Simulation summary

CdHg$_{6}$S$_{4}$Se$_{2}$Te$_{2}$Zn in Cm / r2SCAN / energy of mixing from CdHg3S2TeSe and ZnHg3S2TeSe in the Imm2 structure: 0.392 meV/atom